Calculated properties

clean monoclinic HfO2(-111) slab, surface O atom (bonded to 2 Hf, and to Sn of the adsorbate; 0.1 Å above the adsorbate-free surface's top heavy atom) beside the adsorbed product of the step Sn(NMe2)4 → Sn(NMe2)3* + NMe2*, surface coverage 0.76 nm⁻² by r²SCAN+rVV10 (remark: the product may have lower forms) → shortest O–Hf bond length 2.11 angstrom, maximum O–Hf bond length 2.18 angstrom, interatomic distance of the O-Sn bond (substrate to adsorbate) 1.98 angstrom